First-principles data

| formula | space group | case | method | remark | result |
|---|---|---|---|---|---|
| amorphous In-Ga-Zn-O (In:Ga:Zn = 2:3:1) | - | O atom (bonded to 2 In and 1 Ga; 3.97 Å from the defect) at interstitial H (charge -1; as a hydroxyl; nearest metals Zn at 2.5 Å, Ga at 2.6 Å, In at 2.8 Å, In at 2.9 Å and In at 3.0 Å) | HSE06 on r²SCAN geometries | such values missed their lab check; a learned potential made the glass; metals trap two of the electrons, and in HSE06 such forms are almost never as stable as charge +1; includes a lasting rearrangement of the glass; the sign means little, as η is near 1 | oxygen-17 quadrupolar coupling C_Q -3.89 MHz |
| otherwise H-covered Si(001)-2×1 | - | reaction AsH3(g) → AsH2* + H* (dissociative adsorption) at the two atoms of one dimer (bare Si and bare Si), 2.36 nm² cell | transition-state theory on r²SCAN+rVV10 | this method missed its lab check on barriers | log10(k/s⁻¹) from the adsorbed state at 800 °C 10.7; log10(k/s⁻¹) from the adsorbed state at 1000 °C 11.0 |
| TS geometry for migration of atomic oxygen into the IrSi(011) surface terminated by Si | - | axes b < a < c, the most weakly bound atom of an adsorbed layer of 5.1 O atoms/nm² (4 per cell), with the others left on the surface, between its most stable site on the surface and that up to 2.15 Å deep | rev-vdW-DF2 | the layer reconstructs the surface, and other reconstructions may be lower; a whole plane shifted sideways, so it may depend on the slab's size; the saddle leads to a state with another adatom moved | partial charge on O from Bader analysis -1.21 e |
| reaction Al(C2H5)* → Al* + C2H5* on Al-terminated RuAl(100) | - | - | optB88-vdW//rev-vdW-DF2 | this method puts whole depositions too far uphill | energy change of the surface reaction, each species adsorbed on its own -0.30 eV |
| ferroelectric Pca2_1 Hf<sub>0.5</sub>Zr<sub>0.5</sub>O<sub>2</sub>(111) film sandwiched between Ru(0001) electrodes under short-circuit conditions | - | 6 cation planes thick, ordered alloy, hcp Ru strained to fit the film, abrupt single-domain model, polarization counted from cubic fluorite, polarized from bottom to top, with one added O atom just above cation plane 1 from the bottom (by its place in the cubic fluorite), one per 45 Å², neutral cell, planes counted from the interface that the polarization points away from | r²SCAN+rVV10 | not checked against measurements; the defect is spread over several sites | shift of the local bands in cation layer 1 caused by the defect, measured from the Fermi energy 0.30 eV; shift of the local bands in cation layer 2 caused by the defect, measured from the Fermi energy 0.38 eV; shift of the local bands in cation layer 3 caused by the defect, measured from the Fermi energy 0.43 eV; shift of the local bands in cation layer 4 caused by the defect, measured from the Fermi energy 0.29 eV; shift of the local bands in cation layer 5 caused by the defect, measured from the Fermi energy 0.16 eV; shift of the local bands in cation layer 6 caused by the defect, measured from the Fermi energy 0.04 eV |
| Al(CH3CH(CH2)CH3)3 adsorbed on Al/Ni-terminated NiAl(110) precovered with 7.3 CO per nm² | - | A = 1.64 nm² | r²SCAN+rVV10//rev-vdW-DF2 | the same calculation in rev-vdW-DF2 missed its lab check on clean surfaces; it may split as it lands | E<sub>ads</sub> (negative if bound) -0.80 eV |
| MoBr2 adsorbed on Mo(110) precovered with 23.2 B per nm² | - | 1.12 nm² cell | rev-vdW-DF2 | - | net charge of the adsorbed species by Bader analysis 0.35 e; ΔWF on adsorption -0.15 eV; highest adsorbate normal-mode frequency (harmonic approximation) 336 1/cm |
| a-SiO<sub>2</sub> (4.1 OH/nm²) | - | reaction O-H* + MoO2Cl2 → O-MoO2Cl* + HCl at a full inhibitor layer of trimethoxy(phenyl)silane (bound by SiPh(OMe)3 + H* → SiC8H11O2* + CH4O; 2.1 per nm²), less one molecule per cell,, supercell area of 1.45 nm² | r²SCAN+rVV10 | one patch of a glass that a learned potential made; the reference layer relaxed to a lower form; the slab has a lower form | r‡(H–Cl) for the reacting atoms 1.46 Å; r‡(Mo–O) for the reacting atoms 2.03 Å; r‡(O–H) for the reacting atoms 1.34 Å; r‡(Mo–Cl) for the reacting atoms 2.87 Å |
| Al substituting for Cu at the metastable form of the coincidence interface of Al-terminated θ-CuAl2(001) with N-terminated WC-type TaN(0001) | - | substituting on the most open Cu site, one antisite atom per 1.08 nm², matched at 3:15 surface cells, rotated by 15°, TaN strained by 0.1% and -3.7% | r2SCAN meta-GGA | not checked against measurements; an idealized interface, with no sites tried inside the TaN; the clean interface may be only metastable; a lower structure may exist | segregation energy relative to a substitutional site in bulk CuAl<sub>2</sub> (negative = favorable segregation) -0.90 eV |
| TiSi<sub>2</sub> | Fddd | As substituting for Si at the (001) stacking fault, R = 1/4[110], b < a < c setting | r2SCAN meta-GGA | - | Bader charge on As at the site closest to the fault plane -0.95 e; distance between arsenic and its closest atom, for As on the site nearest the fault plane 2.556 Å; Bader charge on As in the bulk-like region far from the fault -0.95 e; As nearest-neighbour distance far from the fault plane 2.538 Å; defect relaxation volume away from the fault, in the bulk-like region 2.0 Å³ |
| CHCHCHCHCHCH* → CHCHCHCHCHC* + H* step on the Al-terminated γ-TiAl(110) slab | - | - | rev-vdW-DF2 | not checked against measurements | energy change of the surface reaction, each species adsorbed on its own -0.60 eV |
| clean Ir(111) surface after uptake of 1.3 Br atoms/nm² | - | removal of one surface atom as Ir(g), cell area 0.76 nm² | r²SCAN+rVV10 | not checked against measurements; an upper bound | minimum removal energy over the sites sampled, any ligands coming from the surface 9.00 eV |
| product complex of the vapor-phase ligand redistribution RhCl3 + BH3 → RhHCl2 + BH2Cl | - | singlet | PBE0-D3(BJ)//ωB97X-D3(BJ) | not checked against measurements; a ground state's spin is unsure | ΔH_298 with respect to the isolated reactants -255.1 kJ mol⁻¹ |
| amorphous In-Ga-Zn-O (In:Ga:Zn = 3:1:1) | - | Zn atom (bonded to 4 O; 3.71 Å from the defect) at an O vacancy holding two H (charge +2; as one H on metal and a hydroxyl; the missing O was bonded to 3 In and 1 Ga; nearest metals Ga at 1.7 Å, In at 2.3 Å, In at 2.6 Å, In at 2.9 Å and In at 3.3 Å) | r2SCAN meta-GGA | not checked against measurements; a learned potential made the glass; without the cell's charged background, about 0.2 eV higher per unit of positive charge; with the core hole its sign may differ | initial-state contribution to the Zn 1s binding energy shift from the average over Zn atoms in the defect-free film 0.44 eV; Zn 1s binding energy shift in the initial-state approximation, relative to the same atom without the defect 0.56 eV |
| amorphous InGaZnO4 of low density (5.24 g/cm³) | - | In atom (neighbours O at 2.01, 2.02, 2.11 and 2.12 Å; nearest metal Ga at 3.24 Å; 2.64 Å from the defect) at interstitial H (charge +1; as a hydroxyl; nearest metals Zn at 2.4 Å, In at 2.6 Å, In at 2.9 Å, In at 3.1 Å and Ga at 3.2 Å) | r2SCAN meta-GGA | such values missed their lab check, which had only other elements; a learned potential made the glass; the sign means little, as η is near 1 | QCC C_Q for In-115 255 MHz; η (EFG) 0.96 |
| wurtzite Al0.67Sc0.33N with Hf on 6.25% of the cation sites and compensating vacancies on 2.08% of the cation sites | - | stress-free, one quasi-random Al28Sc16Hf3N48 cell, uniform polarization reversal through the layered hexagonal structure | DFT-LDA | not checked against measurements | transition-state energy for polarization switching, relative to the initial polar state 25.4 meV per formula unit; energy difference between the reversed and initial states at fixed dopant positions 2.2 meV per formula unit; switched charge density along c divided by two (P<sub>s</sub>) 86.8 μC/cm² |
| polar o-ZrO<sub>2</sub> with 9.38% of the cations replaced by Pb and 4.69% of the O sites left vacant as compensation | - | no applied stress, one quasirandom Zr<sub>29</sub>Pb<sub>3</sub>O<sub>61</sub> supercell, lowest-energy route found for polarity inversion of 32 f.u., path unconstrained | r2SCAN meta-GGA | not checked against measurements | transition-state energy for polarization switching, relative to the initial polar state 45.5 meV per formula unit |
| ionizing collision of an electron with a free TiH<sub>3</sub>(SH) molecule producing TiH<sub>2</sub>(SH) + H⁺ + 2e | - | - | CCSD(T)//ωB97X-D3(BJ) | not checked against measurements | thermochemical reaction threshold ΔE(0 K) 16.01 eV |
| a-Al<sub>2</sub>O<sub>3</sub> (7.2 OH/nm²) | - | reaction O-H* + MoOCl4 → O-MoOCl3* + HCl at a full inhibitor layer of bis(dimethylamino)dimethylsilane (bound by SiMe2(NMe2)2 + H* → SiC4H12N* + C2H7N; 1.8 per nm²), supercell area of 1.11 nm² | optB88-vdW//r²SCAN+rVV10 | not checked against measurements; from a constrained structure, not a true saddle; one patch of a glass that a learned potential made; the products lie above the transition state; the slab has a lower form | energy of the transition state with respect to the separated reactants -0.77 eV; inhibitor-induced shift in transition-state energy (inhibited minus uninhibited surface, each at its best site) 0.43 eV |
| lanthanum- and tantalum-doped TiO<sub>2</sub> anatase (1 La and 1 Ta in place of titanium in 8 formula units) | - | lowest in energy of the arrangements tried, cell shape and volume relaxed, space group P1, parent anatase cell axes with a ≤ b | PBEsol on r²SCAN+rVV10 geometries | not checked against measurements | average a-axis dynamical effective charge of tantalum 8.74 e; avg. Ta Born effective charge (BEC, bb component) 7.07 e; mean Ta Born charge Z* parallel to the c axis 7.20 e; average a-axis dynamical effective charge of oxygen -3.06 e; avg. O Born effective charge (BEC, bb component) -3.00 e; mean O Born charge Z* parallel to the c axis -2.70 e |
| clean Ti(0001) slab | - | etch step NF3(g) → 3 F (each on 3 Ti) + N (on 3 Ti) (NF3 breaking its N-F bond), cell area 1.19 nm² | rev-vdW-DF2//r²SCAN+rVV10 | not checked against measurements; its electronic state is in doubt; r2SCAN+rVV10's magnetism here may be an artefact | activation energy from the adsorbed state -0.06 eV; E<sub>TS</sub> − E<sub>separated</sub> reactants -0.38 eV; reverse reaction barrier 16.90 eV; E<sub>a</sub>,overall (largest rise from any state to a later one) 0.00 eV |
| H interstitial in amorphous In-Ga-Zn-O (In:Ga:Zn = 5:1:3) | - | mean over samples | r²SCAN + transition-state theory | a learned potential made the glass; the activation energy is too high, to judge by measurements | log10(D [cm²/s]) (q = +1, T = 100 °C) -19.4; log10(D [cm²/s]) (q = +1, T = 200 °C) -15.6; log10(D [cm²/s]) (q = +1, T = 300 °C) -13.1; log10(D [cm²/s]) (q = +1, T = 400 °C) -11.3 |
| amorphous WO3 with 4.1 OH per nm² (a model of tungsten's native oxide) versus amorphous Si3N4 with 4.3 NH2 and 4.3 NH per nm² | - | initial uptake of MoF6 with no inhibitor, 10 Pa precursor partial pressure | transition-state theory on HSE06-D3(BJ)//r²SCAN+rVV10 (no better than guessing on published processes) | r2SCAN+rVV10 missed its lab check on sticking probabilities; first steps on ideal surfaces, not a film's selectivity; one patch of a glass that a learned potential made; the limits are for a further step that takes 1 s or no time; the slab has a lower form; this approach missed its lab check on selectivity; uptake on oxidised W may be too high | lower bound on log10 of the oxidized W:Si<sub>3</sub>N<sub>4</sub> uptake-rate ratio at 250 °C -8.4; lower bound on log10 of the oxidized W:Si<sub>3</sub>N<sub>4</sub> uptake-rate ratio at 400 °C -6.4; lower bound on log10 of the oxidized W:Si<sub>3</sub>N<sub>4</sub> uptake-rate ratio at 550 °C -5.0; upper limit of log10 of the uptake rate on oxidised W over that on Si<sub>3</sub>N<sub>4</sub> at 250 °C 0.6; upper limit of log10 of the uptake rate on oxidised W over that on Si<sub>3</sub>N<sub>4</sub> at 400 °C 1.3; upper limit of log10 of the uptake rate on oxidised W over that on Si<sub>3</sub>N<sub>4</sub> at 550 °C 1.5 |
| gas-phase dissociation SiI(NMe2)3⁺ → SiI(NMe2)2⁺ + NMe2 | - | - | ωB97M-V//ωB97X-D3(BJ) | not checked against measurements | dissociation energy D_0 2.17 eV |
| anatase TiO2 with 1 Y for Ti and 1 interstitial H in 8 formula units | - | lowest arrangement found, stress-free, space group P1 | r²SCAN+rVV10 | not checked against measurements | average bond length at the Ti sites 1.940 Å; effective number of nearest neighbors around Ti 5.7; average bond length at the Y sites 2.216 Å; effective number of nearest neighbors around Y 5.8; average bond length at the H sites 0.972 Å; effective number of nearest neighbors around H 1 |
| amorphous In-Ga-Zn oxide (In:Ga:Zn = 4:2:3) | - | O atom (bonded to 1 In, 1 Ga and 1 Zn at 1.83 to 2.05 Å), defect-free, quenched sample 2 | HSE06 on r²SCAN geometries | such values missed their lab check; a learned potential made the glass | oxygen-17 quadrupolar coupling C_Q 4.30 MHz |
| the aqueous cleavage of the W-O bond of WO2(OH)-OWO2OH (a cluster model of WO3) by HF | - | 3 further explicit waters, etchant at 1 mol/L, a path on which the metal first binds the new group | r²SCAN-D4/SMD//B3LYP-D4 | this method missed its lab check; the change with temperature is unreliable; the metal has fewer neighbors than in many solids, so may react far more easily than its film; the metal may hold too few waters; ωB97M-V's barriers on metals are below measured ones; forms with a further bridge, which can be much lower, were left out | log₁₀(k<sub>TST</sub>/s⁻¹) per bond (80 °C, [etchant] = 1 M) 6.9 |
| adsorbate-free Pt(111) | - | one impact of a neutral 6.8 eV Xe atom, projectile launched 45° from the normal, aimed to miss one top-layer platinum atom by 1.63 Å and another by 1.95 Å, 0 K substrate, taken when the projectile feels the strongest force | r²SCAN+rVV10 on r²SCAN geometries | not checked against measurements; one trajectory, not a mean | potential energy relative to the slab at rest and the projectile at infinity 2.35 eV |
| ligand exchange between MoCl<sub>4</sub> and SiH<sub>3</sub>N(CH<sub>3</sub>)<sub>2</sub> to give Mo(N(CH<sub>3</sub>)<sub>2</sub>)Cl<sub>3</sub> and SiH<sub>3</sub>Cl in the gas phase | - | - | ωB97M-V//ωB97X-D3(BJ) | not checked against measurements | transition-state enthalpy relative to the separated reactants at 298 K for the triplet pathway -13.6 kJ mol⁻¹ |
| beta-Si3N4 | P63/m | interstitial Pt, charge +1, spin 1/2, about Ci symmetry, nucleus: N with 3 Si at 1.77 Å and 1 Pt at 2.40 Å, 2.4 Å from the atom with the most spin, mean of 4 alike | PBEsol on HSE06 geometries | - | isotropic ¹⁴N hfcc 16.7 MHz; ¹⁴N anisotropic hyperfine constant b (A∥ = a + 2b) 4.40 MHz; quadrupolar coupling constant C<sub>Q</sub> for nitrogen-14 -0.73 MHz; net spin within the atom's Voronoi cell 0.085 electrons |
| monoclinic ZrO2 | P21/c | Ge on Zr's site next to a vacancy of O, charge 0, on the O site with 3 Zr at 2.05 to 2.16 Å, atom: Zr with 6 O at 2.02 to 2.17 Å, 2.2 Å from the defect | r2SCAN meta-GGA | - | net Bader charge on Zr in the ground state 2.63 e; defect-induced change in the Bader charge on zirconium -0.04 e |
| the aqueous oxidation of the Si-Ge bond of SiH-Ge at a corner of a ten-atom cage cut from silicon and capped with H, as on a (111) face, with Si elsewhere (a cluster model of SiGe) by HO2⁻ | - | 3 further explicit waters, etchant at 1 mol/L, multistep oxidation | LC-ωPBE-D3(BJ)/SMD//B3LYP-D4 | this method missed its lab check; the change with temperature is unreliable; ωB97M-V's barriers for Ge and SiGe are far above those from measured etch rates | log₁₀(k<sub>TST</sub>/s⁻¹) per bond (80 °C, [etchant] = 1 M) -3.1 |